r²SCAN gives tetragonal CaRhIrGa2 in No. 119 a width of hyperbolic range of 0.00 eV and a mean interband ε2 from 800 to 2500 nm of 33.

r²SCAN gives hexagonal Nb2V3Si in No. 194 a width of hyperbolic range of 0.00 eV and a mean interband ε2 from 800 to 2500 nm of 51.

r²SCAN gives monoclinic ordered V2W2.5Mo0.5 in No. 12 a width of hyperbolic range of 0.00 eV and a mean interband ε2 from 800 to 2500 nm of 37.

r²SCAN gives tetragonal Fe2NiSi in No. 139 a width of hyperbolic range of 0.00 eV and a mean interband ε2 from 800 to 2500 nm of 29.